Experimentally, SnZnCu2S4 (I-4) has a density of 4.6 g/cm³ (tetragonal). kesterite-type SnZnCu2S4 was studied in HSE06 hybrid DFT, where its computed minimum direct band gap equals 1.43 eV, its computed energy gap including spin-orbit interaction equals 1.43 eV, its theoretical density equals 4.51 g/cm³ and its formation energy with respect to competing phases equals -19 meV atom⁻¹.
MnSiO3 (C2/c) was studied in HSE06 hybrid DFT, where its computed minimum direct band gap equals 4.19 eV.
Mo8PaTbNa8O32 (No. 82) was studied in HSE06 hybrid DFT (remark: 4f levels left out), where its computed minimum direct band gap equals 4.69 eV.
Mg3WO6 (R3) was studied in HSE06 hybrid DFT, where its computed minimum direct band gap equals 5.01 eV.
Within HSE06 hybrid DFT, AlLi5Si2O8 (No. 4) is found to have a computed minimum direct band gap of 6.57 eV.
Within HSE06 hybrid DFT, Cu2InGaO4 (P-3m1) is found to have a computed minimum direct band gap of 3.02 eV, a computed energy gap including spin-orbit interaction of 1.87 eV, a theoretical density of 6.32 g/cm³ and a formation energy with respect to competing phases of 53 meV atom⁻¹.
Within r2SCANh, ordered ZnGe0.5Si0.5N2 (No. 4) is found to have a computed minimum direct band gap of 4.03 eV, a computed energy gap including spin-orbit interaction of 4.03 eV, a theoretical density of 5.56 g/cm³ and a formation energy with respect to competing phases of 5 meV atom⁻¹.
CaCs2Te2 (No. 72) was studied in HSEsol, where its computed minimum direct band gap equals 3.30 eV, its computed energy gap including spin-orbit interaction equals 2.87 eV, its theoretical density equals 3.83 g/cm³ and its formation energy with respect to competing phases equals 44 meV atom⁻¹.
Mg(SH)I (P63mc) was studied in HSE06 hybrid DFT, where its computed minimum direct band gap equals 4.40 eV.
Nb2Ba2O7 (No. 12) was studied in HSE06 hybrid DFT, where its computed minimum direct band gap equals 5.83 eV and its computed energy gap including spin-orbit interaction equals 5.81 eV.
BiYCaS4 (No. 10) was studied in HSE06 hybrid DFT, where its computed minimum direct band gap equals 2.12 eV and its computed energy gap including spin-orbit interaction equals 1.79 eV.
Within HSE06 hybrid DFT, NbCu2KS4 (No. 40) is found to have a computed minimum direct band gap of 2.76 eV.
BiTe2 (C2/m) was studied in HSE06 hybrid DFT, where its computed minimum direct band gap equals 0.64 eV.
Within HSE06 hybrid DFT, monazite-type CaSeO4 is found to have a computed minimum direct band gap of 5.85 eV.
YAsTe (No. 62) was studied in HSE06 hybrid DFT, where its computed minimum direct band gap equals 0.60 eV and its computed energy gap including spin-orbit interaction equals 0.53 eV.
Mg2SrO3 (No. 164) was studied in HSE06 hybrid DFT, where its computed minimum direct band gap equals 5.21 eV.
Within HSE06 hybrid DFT, Ti2SrO5 (No. 62) is found to have a computed minimum direct band gap of 4.79 eV, a theoretical density of 4.19 g/cm³ and a formation energy with respect to competing phases of 5 meV atom⁻¹.
Within HSE06 hybrid DFT, WNa2O4 (No. 227) is found to have a computed minimum direct band gap of 6.76 eV and a computed energy gap including spin-orbit interaction of 6.75 eV.
Cs2Pt3Se4 (Fmmm) was studied in HSE06 hybrid DFT, where its computed minimum direct band gap equals 2.31 eV and its computed energy gap including spin-orbit interaction equals 2.14 eV.
Within HSE06 hybrid DFT, NiLa4Si5O18 (No. 6) is found to have a computed minimum direct band gap of 1.56 eV.
Within HSE06 hybrid DFT, TiSrGeO5 (No. 14) is found to have a computed minimum direct band gap of 4.66 eV and a computed energy gap including spin-orbit interaction of 4.55 eV.
Al2CaO4 (No. 4) was studied in HSE06 hybrid DFT, where its computed minimum direct band gap equals 6.13 eV.
Pd3Nb2Se8 (No. 55) was studied in HSE06 hybrid DFT, where its computed minimum direct band gap equals 0.99 eV.
When Bi2Te3 (R-3m) is measured, the smallest direct gap is 0.18 eV and the band gap is 0.14 eV (298 K, indirect). α-Bi2Te3 was studied in HSE06 hybrid DFT, where its computed minimum direct band gap equals 0.90 eV and its computed energy gap including spin-orbit interaction equals 0.07 eV.
Within HSE06 hybrid DFT, LiSiB (No. 216) is found to have a computed minimum direct band gap of 3.16 eV, a theoretical density of 2.47 g/cm³ and a formation energy with respect to competing phases of 40 meV atom⁻¹.
SrN2O6 (No. 205) was studied in r2SCAN meta-GGA, where its computed minimum direct band gap equals 4.40 eV.
Within HSE06 hybrid DFT, SrGeB2O6 (No. 148) is found to have a computed minimum direct band gap of 6.84 eV and a computed energy gap including spin-orbit interaction of 6.50 eV.
MoY6O12 (No. 148) was studied in HSE06 hybrid DFT, where its computed minimum direct band gap equals 3.72 eV and its computed energy gap including spin-orbit interaction equals 3.64 eV.
Within HSE06 hybrid DFT, MgGeTeO6 (P42nm) is found to have a computed minimum direct band gap of 3.17 eV.
Within HSE06 hybrid DFT, SnCaF6 (No. 225) is found to have a computed minimum direct band gap of 8.13 eV and a computed energy gap including spin-orbit interaction of 8.12 eV.
Within HSE06 hybrid DFT, TlPaO3 (Pm-3m) is found to have a computed minimum direct band gap of 4.20 eV.
Within HSE06 hybrid DFT, PbAs2O6 (No. 162) is found to have a computed minimum direct band gap of 4.22 eV.